crystal	symmetry	theory	shear modulus (Hill average) [GPa]	Young's modulus (Hill average) [GPa]	elastic constant C11 [GPa]	elastic constant C12 [GPa]
Al3Ga4P7	I-4m2	DFT-PBEsol	49.54	124.6	161.4	33.30